First-principles data

At the DFT (r2SCAN) level, a Zn atom (bonded to 4 O; 3.50 Å from the defect) at an O vacancy holding two H (charge 0; as two H on metals; the missing O was bonded to 2 In and 1 Zn; nearest metals Zn at 1.9 Å, In at 2.0 Å, In at 2.1 Å, In at 3.1 Å and In at 3.4 Å) in amorphous In-Zn mixed oxide with a molar In-to-Zn ratio of 1:1 (remark: such values missed their lab check; a learned potential made the glass; includes a lasting rearrangement of the glass) shows a ⁶⁷Zn C_Q of -26.5 MHz and an asymmetry parameter of the nuclear quadrupole interaction of 0.62.

According to RPBE//r2SCAN+rVV10, the reaction HF(g) → HF(surface, split or whole) on initially clean wurtzite ZnO(10$\bar{1}$0) surface after adsorption of 3.0 HF molecules per nm² (periodic surface cell, 1.34 nm² in area) (remark: not checked against measurements) has a mean energy of reaction for building up this coverage from zero of -1.27 eV and a mean ΔE$_{rxn}$ from 1.5 nm⁻² up to this coverage of -1.24 eV.

At the r2SCAN+rVV10 level, atomic N adsorbed on bare NiSi(010), in the setting Pnma, whose b is the shortest axis (adsorbate surface density 0.89 × 10¹⁸ m⁻²) (remark: the thin slab distorts; the surface is metastable, as it has a lower form) shows a q$_{ads}$ (Bader, net) of -2.00 e, an adsorbate-induced work function change of 0.13 eV and a size of the Hirshfeld-partitioned spin moment on the adsorbed species of 0.00 μ_B.

At the PBEsol (partly with r2SCAN force constants) + T-matrix and Boltzmann transport level, a substitutional Hf impurity at the Si site ($\mathrm{Hf_{Si}}$) in 4H-silicon carbide (4H phase, k-type Si position, uncharged, defect conc. 1E20/cm3, directional avg.) (remark: the same calculation in r2SCAN missed its lab check; from a small supercell, whose images affect the defect strongly) shows a phonon thermal conductivity at 300 K with the defect's mass mismatch but unchanged force constants of 136 W/m·K and a lattice thermal conductivity κ$_L$ at 300 K including only the force-constant perturbation of the defect of 231 W/m·K.

According to hybrid DFT (HSE06), Cl on O's site in amorphous In-Ga-Zn oxide (In:Ga:Zn = 1:4:1) (at an O site originally bonded to Ga at 1.91 Å, Zn at 1.92 Å, In at 2.44 Å) (remark: a learned potential made the glass; not checked against measurements; one site in one model; includes a lasting rearrangement of the glass) has a (−/+) charge transition level below the CBM of -1.07 eV.

According to one-shot HSE06 on r2SCAN+rVV10 orbitals and geometries, a polar o-phase (Pca21) Hf$_{0.5}$Zr$_{0.5}$O$_2$ (111) film with 3 layers of metal ions and vacuum on both sides (P along c, Hf and Zr ordered on alternate planes, F substituted for 4 O per 45 Å² on each face, 2 F per O removed) (remark: not checked against measurements) has a parent bulk phase energy with the monoclinic (P21/c) bulk set to zero of 66.1 meV per cation.

At the DFT (LDA) level, zincblende AlN with 8.33% B cation substitution (σ = 0, single SQS configuration, Al$_{44}$B$_4$N$_{48}$) (remark: not checked against measurements) shows a relative energy (wurtzite phase = 0) of 53.7 meV per formula unit.

At the harmonic transition-state theory on RPBE//rev-vdW-DF2 level, BO* → B* + O* on Al/Ni-terminated NiAl(110) (remark: the barrier may be too low, as DFT didn't follow the whole path) shows a log10 k$_{fwd}$ (s⁻¹) at 200 °C of -4.9, a log10 k$_{fwd}$ (s⁻¹) at 300 °C of -1.9, a log10 k$_{fwd}$ (s⁻¹) at 400 °C of 0.2 and a lg(k$_{rev}$/s⁻¹) at 300 °C, site-normalised, unit coverages of 6.6.

According to RPBE, Pt2 cluster on Mo(110) (most favorable adsorption geometry found, cluster unreacted with the surface) (remark: the same calculation in r2SCAN+rVV10 missed its lab check) has an energy gain per atom on clustering of isolated adatoms (positive if clustering is favorable) of -0.02 eV, a detachment energy of one atom to an isolated adatom of -0.03 eV, a ΔE per atom relative to bulk metal of -0.85 eV and a cluster binding energy per atom with respect to atoms in vacuum (> 0 if bound) of 5.68 eV.

According to HSE06-D3(BJ)//r2SCAN+rVV10, tetrakis(dimethylamido)hafnium adsorbed on amorphous Si$_2$N$_2$O with surface coverages of 1.7 nm⁻² for NH$_2$, 3.4 nm⁻² for OH and 3.4 nm⁻² for NH (1.18 nm² of surface per supercell) (remark: not checked against measurements; crowded by its periodic images; one patch of a glass that a learned potential made; the adsorbed molecule has a nearly broken bond; the slab has a lower form) has an energy change on adsorption of the intact molecule (negative if bound) of -1.50 eV.

At the DFT-PBEsol level, the band of the bend of OH bonded to Si (mixed with the Si-O stretch of OH bonded to Si; motion of the slab's own bonds; the higher in wavenumber of 2 such; one mode per cell) at the reacting site before the step O-H* + SiMe3Cl → O-SiMe2Cl* + CH4 on OH-terminated amorphous SiO$_2$ (4.1 OH nm⁻²) (computational cell 1.5 nm² in area) (remark: not checked against measurements; one small patch, and a learned potential made the glass; less sure, as it couples to atoms that were held) shows an out-of-plane IR intensity per cell of 76 km/mol.

According to DFT (r2SCAN), a Zn atom (bonded to 4 O; 2.43 Å from the defect) at interstitial H (charge -1; as a hydroxyl; nearest metals Zn at 2.4 Å, Zn at 2.4 Å, Zn at 2.6 Å, In at 2.9 Å and In at 3.0 Å) in amorphous In-Ga-Zn oxide (In:Ga:Zn = 2:1:2) (remark: not checked against measurements; a learned potential made the glass; it may ionize in a larger cell; metals trap two of the electrons, and in HSE06 such forms are almost never as stable as charge +1; includes a lasting rearrangement of the glass; without the cell's charged background, about 0.2 eV higher per unit of positive charge; with the core hole its sign may differ) has a Zn 1s binding energy shift in the initial-state approximation, relative to the Zn mean in the pristine film of 0.15 eV and an initial-state Zn 1s core-level binding energy shift relative to the same atom in the defect-free structure of -0.33 eV.